DFT results

## CsLiThS3 (cesium lithium thorium sulfide) (Cmcm)
r²SCAN+rVV10 results
volume per atom: 28.1 A^3/atom

## Li2Sr2UTe5 (lithium strontium uranium telluride) (C2/m)
r²SCAN+rVV10 shifted to the HSE06 gap results
long-wavelength refractive index: 2.58
ion-clamped dielectric constant: 6.68
index of refraction n for 589 nm light: 3.17
Δn(λ → ∞): 0.253
Δn at 589 nm: 0.832
photon energy hν at the 1 per micron onset of direct absorption: 1.96 eV

## Sr2InBiN (strontium indium bismuth nitride) (P4/mmm)
r²SCAN+rVV10 results
CIELAB lightness: 77
CIE a*: 2
CIELAB yellow-blue coordinate b*: 1
C*ab: 2

## LaIrPdSi2 (I-4m2)
r2SCAN results
ΔEf: -0.97 eV atom⁻¹